bare (0001) surface of α-Al2O3, surface O atom (bonded to 3 Al, and to B of the adsorbate; level with the adsorbate-free surface's top heavy atom) beside intact adsorbed BH3, coverage 0.73 per nm² | r2SCAN+rVV10 | d_min(O–Al): 1.79 Å | maximum O–Al bond length: 2.02 Å | bond length between surface O and adsorbate B: 1.56 Å